Calculated properties

[LDA] AgAuF6 (P312, No. 149) (remark: doubtful): mh* (harmonic average over directions) = 0.826 mₑ